First-principles data

At the r²SCAN0 level, Y7WSi8O28 (P1, no. 1) shows a density of 4.46 g/cm³ and an energy above competing phases of 38 meV/atom. According to r2SCAN meta-GGA, Mn16NiRh15Si16 (Cm, no. 8) has a density of 7.34 g/cm³, an energy above competing phases of 4 meV/atom, a cohesive energy of 5.14 eV/atom and a states at Fermi level of 0.28 per eV per atom.